Simulation summary

Task: estimate the CHGNet 0.3.0+D3(BJ) (machine-learned potential) result for Rb4HClBr2 (P2/m) (uniaxial [001] strain of -3%).
Answer: lowest optical phonon frequency at Γ (imaginary shown as negative) 20.63 cm^-1

Task: estimate the DFT-r2SCAN result for MgZn2SSe2 (I-4m2) (+3% biaxial strain in the (100) plane).
Answer: theoretical min. direct gap 2.117 eV

Task: estimate the LAK result for Ta4GaC2P (P-6m2).
Answer: density of states within about 0.2 eV of the Fermi energy 0.313 states/eV per atom

Task: estimate the N12-SX result for VCsOBr2Cl2 (C2).
Answer: average volume per atom 31.0 A^3/atom

Task: estimate the PET-OMAD-S (machine-learned potential) result for WLuBa2O6 (C2/m).
Answer: lowest optical phonon frequency at Γ (imaginary shown as negative) -47.51 cm^-1

Task: estimate the PET-OMAD-S (machine-learned potential) result for BeMg3S4 (I-42m) (remark: without LO-TO splitting).
Answer: highest optical phonon frequency at Γ 495 cm^-1

Q: What does r2SCAN+D4 give for TlMgRbF4 (I4mm)?
A: The static dielectric constant κ is 13.0.

Q: What does HSEsol give for Co4NbV3 (I4/mmm)?
A: The density of states within about 0.2 eV of the Fermi energy is 0.806 states/eV per atom.

Task: estimate the DFT-HSE06 result for PbRaSO6 (P312).
Answer: theoretical bandgap 2.83 eV

Q: What does DFT-HSE06 give for Cu2K2SSe (Amm2)?
A: The theoretical min. direct gap is 2.668 eV.

Q: What does rVV10 give for Zr2S3Se (Pm)?
A: The formation energy per atom is -1.61 eV atom⁻¹.

Q: What does DFT-HSE06 give for GeSi4 (I-4m2) (at 0.5 GPa)?
A: The volume change is -0.529 %.

Task: estimate the DFT-PBEsol result for Sc4CaSrO8 (F-43m) (+0.75% isotropic strain within the (110) plane).
Answer: theoretical bandgap 3.60 eV

Q: What does AM05 give for FeAgI4 (I-4) (remark: not the ground state)?
A: The G_H is 4.98 GPa, the isotropic Young's modulus in the Voigt–Reuss–Hill (VRH) scheme is 12.83 GPa, the C11 is 14.93 GPa, the C12 is 5.68 GPa, the C13 is 8.70 GPa and the C33 is 15.13 GPa.

Q: What does SCAN give for Ti2NbC2N (P3m1)?
A: The average volume per atom is 10.3 A^3/atom.

Q: What does DFT-HSE06 give for Sn3Ge2S10 (P-3m1) (-0.8% isotropic strain within the (0001) plane)?
A: The theoretical bandgap is 1.49 eV.

Task: estimate the HSE03 result for CuNaS (P6_3/mmc).
Answer: theoretical min. direct gap 1.268 eV, m_h* (harmonic average over directions) 0.335 m₀, G_H 25.67 GPa, isotropic Young's modulus in the Voigt–Reuss–Hill (VRH) scheme 65.33 GPa, C11 133.6 GPa and C12 61.06 GPa

Q: What does MACE-MPA-0 (machine-learned potential) give for ScAlCO (R-3m)?
A: The lowest optical phonon frequency at Γ (imaginary shown as negative) is 117.1 cm^-1.

Task: estimate the HSE06+BSE result for beta-NaFeO2-type zinc germanium nitride (uniaxial [100] strain of +2%).
Answer: index of refraction n at a wavelength of 589 nm accounting for electron-hole attraction 2.472
Experimentally, ZnGeN2 (Pna21) has a refractive index of 2.46 (film, at 632.8 nm, along c, ellipsometry).

Task: estimate the DFT (LDA) result for ZnIr2Mg3Si2 (P3m1).
Answer: formation energy per atom -0.61 eV atom⁻¹

Task: estimate the LDA (VWN) result for CuAu3Mn2 (P4/mmm).
Answer: theoretical bandgap 0.00 eV

Q: What does DFT-PBEsol give for Li6OTe2 (P-3m1)?
A: The formation energy per atom is -1.28 eV atom⁻¹.

Q: What does DFT-PBEsol give for In7As2Sb5 (R3m)?
A: The average volume per atom is 32.8 A^3/atom.

Task: estimate the SevenNet-0 (machine-learned potential) result for ZnCoBa2O2Se2 (P3m1) (remark: not the ground state).
Answer: lowest optical phonon frequency at Γ (imaginary shown as negative) 41.47 cm^-1

Task: estimate the DFT (LDA) result for NaKCsAs (P-3m1) (remark: doubtful).
Answer: m_h* (harmonic average over directions) 1.015 m₀

Q: What does r2SCAN+SOC give for CuSn2Sb (R3m)?
A: The density of states within about 0.2 eV of the Fermi energy is 0.464 states/eV per atom.

Task: estimate the DFT-PBEsol result for Ru2CaSiGe (I4mm) (at the lattice parameters of CaCo2SiGe).
Answer: density of states within about 0.2 eV of the Fermi energy 0.661 states/eV per atom, isotropically averaged Drude plasma energy 4.671 eV, ab-plane unscreened plasma frequency 4.955 eV, intraband plasma energy for polarisation parallel to the c axis 4.045 eV, directionally averaged resistivity–mean free path product 10.06 10⁻¹⁶ Ω m² and basal-plane resistivity scaling figure of merit (ρ_0λ) 9.094 10⁻¹⁶ Ω m²

Task: estimate the PBEsol+D3(BJ) result for CdMgO2 (R-3m) (+2.4% isotropic strain within the (0001) plane).
Answer: strain energy 10.12 meV/atom and average in-plane stress (σ_xx + σ_yy)/2 (tensile > 0) 6.225 GPa

Q: What does DFT-HSE06 give for Cu2SrO3 (Cmmm) (pressure: 15 GPa)?
A: The density of states within about 0.4 eV of the Fermi energy is 0.225 states/eV per atom.

Q: What does DFT-PBEsol give for Ga3P2Sb (Imm2)?
A: The G_H is 44.03 GPa, the isotropic Young's modulus in the Voigt–Reuss–Hill (VRH) scheme is 109.5 GPa, the Poisson's ratio (Voigt–Reuss–Hill average) is 0.243, the empirically estimated Vickers hardness is 6.649 GPa and the speed of sound (longitudinal, polycrystalline) is 5.193 km/s.

Task: estimate the BEEF-vdW result for Al3PO7 (R3m).
Answer: m_h* (harmonic average over directions) 3.029 m₀, G_H 86.79 GPa, isotropic Young's modulus in the Voigt–Reuss–Hill (VRH) scheme 222.2 GPa, C11 283.5 GPa, C12 104.8 GPa and C13 106.5 GPa

Q: What does DFT-r2SCAN give for InVO3 (R-3)?
A: The formation energy per atom is -2.19 eV atom⁻¹.